With PBE0@PBE, we obtain for KBiZr2O6 (Pmm2) (+3.6% uniaxial strain along [010], other dimensions held) a calculated smallest direct gap of 5.293 eV.